DFT results

heavily doped BP (F-43m) with 1.56% substitution of B by C ([C] = 6.7×10²⁰ cm⁻³), periodically repeated neutral dopants, lattice constants fixed at the undoped r2SCAN values, no SOC / TASK on r2SCAN geometries (remark: not checked against measurements; the Fermi level is uncertain) / Fermi level relative to the conduction band minimum 0.151 eV
GaN (P63mc) with Hf on 1.39% of the Ga sites (6.1×10²⁰ cm⁻³), periodic array of neutral dopants, at the undoped r2SCAN lattice, no spin-orbit coupling / LAK on r2SCAN geometries (remark: not checked against measurements) / Fermi energy measured from the bottom of the conduction band in the dopant-free host with as many added electrons and a uniform neutralizing background 0.931 eV
heavily doped CdTe (F-43m) with 1.56% substitution of Te by Br ([Br] = 2.3×10²⁰ cm⁻³), periodically repeated neutral impurity, at the pure host's r2SCAN+rVV10 lattice constants, SOC not included / TASK on r2SCAN geometries (remark: not checked against measurements) / height of the Fermi level above the conduction band bottom for rigid-band doping of the pure crystal to the same free-electron density 0.662 eV / rigid-band density of states at the Fermi level of the undoped host at the same electron concentration 7.6e+20 per eV per cm³
heavily doped InSb (F-43m) with 1.56% substitution of Sb by Se ([Se] = 2.3×10²⁰ cm⁻³), periodically repeated neutral impurity, at the pure host's r2SCAN+rVV10 lattice constants, SOC not included / TASK on r2SCAN geometries (remark: not checked against measurements; the Fermi level is uncertain; the sampled k-points may miss some valleys) / Fermi level relative to the conduction band minimum 0.948 eV
R3m-structured InGaZnO₄ with 4.9×10²⁰ Hf atoms per cubic centimeter in place of 4% of its In atoms, layered crystal, Ga and Zn never sharing a layer, neutral dopant supercell, cell not relaxed after doping (undoped r2SCAN lattice), 3m site, no spin-orbit / TASK on r2SCAN geometries (remark: not checked against measurements; another form is close in energy, and other methods may prefer it) / Fermi energy measured from the bottom of the conduction band in the dopant-free host with as many added electrons and a uniform neutralizing background 0.718 eV
cubic ZnS (F-43m) with Cl on 3.12% of the S sites (8.0×10²⁰ cm⁻³), periodic array of neutral dopants, at the undoped r2SCAN lattice, no spin-orbit coupling / TASK on r2SCAN geometries (remark: not checked against measurements; the sampled k-points may miss some valleys) / Fermi level relative to the conduction band minimum 0.840 eV
Zn₂SnO₄ (P₄₁₂₂):In_Zn 12.5%, 3.1×10²¹ cm⁻³, dopants: neutral and periodic, site neighbors: 4 O, lattice: undoped r2SCAN, site symmetry: 2, SOC: off / HSE06 on r2SCAN geometries (remark: not checked against measurements; another form is close in energy, and other methods may prefer it) / Fermi energy measured from the bottom of the conduction band in the dopant-free host with as many added electrons and a uniform neutralizing background 2.056 eV
Br-doped wurtzite CdSe (P6₃mc) with Br on 1.39% of the Se sites (2.4×10²⁰ cm⁻³), periodically repeated neutral impurity, at the pure host's r2SCAN+rVV10 lattice constants, SOC not included / r2SCAN (remark: not checked against measurements) / Fermi energy measured from the bottom of the conduction band in the dopant-free host with as many added electrons and a uniform neutralizing background 0.815 eV